Simulation summary

Within GGA-PBEsol, SrVF₆ (R-3m) (without spin polarization) is found to have an energy relative to the ferromagnetically initialized configuration of 254.5 meV per V atom. Within HISS, ordered Ta₀.₅Nb₀.₅Ir₅ (C2/m) is found to have an average volume per atom of 14.3 Å^3/atom.